Computed values

With HLE16, we obtain for ordered CsIn0.5Ga0.5Se2 [C2, monoclinic] a mean electronic dielectric constant ε∞ of 3.393 and an orientationally averaged refractive index in the long-wavelength limit of 1.842. With DFT (LDA), we obtain for MgSb2 [Pna21] (remark: doubtful) a mean electronic dielectric constant ε∞ of 10.90 and an orientationally averaged refractive index in the long-wavelength limit of 3.302. Calculations on PbB2Se3S [C2] with DFT (PBEsol) yield a mean electronic dielectric constant ε∞ of 9.604 and an orientationally averaged refractive index in the long-wavelength limit of 3.099. With DFT (PBEsol), we obtain for TlKTeSe4 [Cm, monoclinic] ((001) in-plane biaxial strain of +0.8%) (remark: doubtful) a mean electronic dielectric constant ε∞ of 14.70 and an orientationally averaged refractive index in the long-wavelength limit of 3.834. Calculations on ordered Mg0.5Cd0.25Zn0.25O [Pmmm, orthorhombic] with DFT (LDA) (remark: doubtful) yield a mean electronic dielectric constant ε∞ of 4.556 and an orientationally averaged refractive index in the long-wavelength limit of 2.135. With EV93, we obtain for ordered K0.5Rb0.5TlO [Cm, monoclinic] a mean electronic dielectric constant ε∞ of 4.677 and an orientationally averaged refractive index in the long-wavelength limit of 2.163. With DFT (r2SCAN), we obtain for ZnBeSi2Sb4 [I-4, tetragonal] (remark: doubtful) a mean electronic dielectric constant ε∞ of 13.20 and an orientationally averaged refractive index in the long-wavelength limit of 3.633. Calculations on Zn3SSeTe [Cm] with r2SCAN+D3(BJ) yield a mean electronic dielectric constant ε∞ of 6.633 and an orientationally averaged refractive index in the long-wavelength limit of 2.575. Calculations on Sc7YSr4O16 [Pm, monoclinic] with r2SCAN+D3(BJ)-ATM yield a mean electronic dielectric constant ε∞ of 4.146 and an orientationally averaged refractive index in the long-wavelength limit of 2.036. With DFT (PBEsol), we obtain for AlCdCuS3 [Cm, monoclinic] (remark: doubtful) a mean electronic dielectric constant ε∞ of 7.116 and an orientationally averaged refractive index in the long-wavelength limit of 2.667. Calculations on Sc4S3O5 [Cm] with DFT (r2SCAN) yield a mean electronic dielectric constant ε∞ of 4.878 and an orientationally averaged refractive index in the long-wavelength limit of 2.209. With EV93, we obtain for TiLa2CaO6 [R3, rhombohedral] a mean electronic dielectric constant ε∞ of 4.901, an orientationally averaged refractive index in the long-wavelength limit of 2.214 and an extraordinary minus ordinary refractive index of -0.084.